Simulation summary

Calculations on a freestanding sheet of GaSF (P3m1, no. 156) (4 layers) with HISS (remark: doubtful) yield a work function of 3.1 eV. With DFT (PBEsol), we obtain for a Na atom occupying a Zn lattice site in LiNbO3-type ZnGeO3 (1 in 8) (remark: doubtful: the moment doesn't fit the electron count, so bands are partly filled on this k-mesh) a net spin moment of the cell of 0.519 μB and a largest spin moment on one atom of 0.035 μB. With DFT (PBEsol), we obtain for a Zn5S2SeTe2(100) slab (I-4m2, no. 119) (4.0 Å film) an ionization potential of 5.1 eV. Calculations on a Na atom occupying a Si lattice site in Zr2Si (I4/mcm, no. 140) (12.5% Na) with DFT (LDA) yield a density of states within about 0.4 eV of the Fermi level of 0.704 states/eV per atom. Calculations on neutral He in an interstitial position in beta-RbCO2 (32-atom cell, from the pure elements) with TPSS (remark: doubtful: it includes the strain energy of another functional's geometry) yield a formation energy of 0.5 eV. Calculations on Y substituting for Ti (13-fold site) in Ti2Fe3As2 (R3m) (12.5% Y) with DFT (PBEsol) yield a computed widest gap near the Fermi level of 0.524 eV and a computed gap between filled and empty levels of 0.000 eV. Calculations on a MnKF4(010) slab (P21/c, no. 14) (3.8 Å film) with hybrid DFT (HSE06) yield a mean distance to the nearest neighbour of 1.948 Å, a distance between the film's outermost nuclei of 2.358 Å and a shortest distance between two atoms of 1.783 Å. With DFT (r2SCAN), we obtain for NiCoFe2 (R3m, no. 160) a density of states within about 0.2 eV of the Fermi level of 0.828 states/eV per atom, a mean Fermi velocity of 3.136 10⁵ m/s, a spin polarisation near the Fermi level of -68.14 % and a largest spin moment on one atom of 2.869 μB. Calculations on a neutral Pb vacancy in a sheet of ZnPbTe2 (36-atom cell, from the pure elements) with DFT (PBEsol) yield a formation energy of 2.3 eV. Calculations on a neutral Al antisite on the In site in AlInAg2Pd2Zr2 (P-4m2, no. 115) (32-atom cell) with DFT (r2SCAN) yield a density of states within about 0.4 eV of the Fermi level of 0.404 states/eV per atom. With DFT (PBEsol), we obtain for the (110) surface of Cs2Ni3S4 (Fmmm) (7.6 Å film) a surface energy of 0.8 J/m2. Calculations on neutral H in an interstitial position in ReSSe (I-4m2, no. 119) (24-atom cell, from the pure elements) with PET-OMat-S (machine-learned potential) yield a formation energy of 0.6 eV.